cubic manganese hexafluorozirconate
functional: AM05
largest spin moment on one atom: 4.614 μB